According to RPBE on rescaled r2SCAN geometries, sulfur interstitial migration in MoN (molybdenum mononitride) in Pnma, No. 62 (in its equilibrium configuration S kicks out a host N atom and occupies its site) (remark: not checked against measurements; the small cell strains the interstitial, raising its energy; the barrier along one axis is at rougher settings; a lower path may have been missed) has a diffusion barrier along [010] without ZPE correction of 4.40 eV and an energy barrier for [010] diffusion with zero-point vibrational energy from r2SCAN of 4.37 eV.

At the r2SCAN on HSE06 geometries level, a lanthanum–fluorine defect pair (La(Zr)–F(O)) in zircon (ZrSiO4) (charge +1, spin 1/2, about C1 symmetry, nucleus: O with 1 Si at 1.60 Å, 1 Zr at 2.14 Å and 1 La at 2.45 Å, 2.43 Å from the atom with the most spin) (remark: the defect's images may have set the spin's place) shows an oxygen-17 quadrupole coupling constant (QCC) of 3.35 MHz and a spin-up minus spin-down electron count in the atom's Voronoi cell of 0.096 electrons.

At the r2SCAN-D4/SMD//B3LYP-D4 level, acid hydrolysis of the V–O bond in the V2O5 cluster model VO(OH)2-OVO(OH)2 by aqueous H3O⁺ (3 additional explicit water molecules, 1 M etchant, hydrolysis) (remark: this method missed its lab check; the metal has fewer neighbors than in many solids, so may react far more easily than its film; the metal may hold too few waters; ωB97M-V's barriers on metals are below measured ones; forms with a further bridge, which can be much lower, were left out) shows a log₁₀(k_TST/s⁻¹) per bond (25 °C, [etchant] = 1 M) of -0.6.

At the r2SCAN+rVV10 level, the band of the antisymmetric deformation of CH3 bonded to C (3 modes per cell) at the reacting site before the step O-H* + (O)2Hf(NEtMe)2* → (O)3Hf(NEtMe)* + HNEtMe (earlier: Hf(NEtMe)4 binds at O-H and loses NEtMe as HNEtMe, then the grafted group loses NEtMe as HNEtMe to another O-H) on amorphous SiO2 surface with 4.1 OH groups per nm² (supercell cross-section 1.5 nm²) (remark: not checked against measurements; one small patch, and a learned potential made the glass) shows an out-of-plane IR intensity per cell of 1.8 km/mol.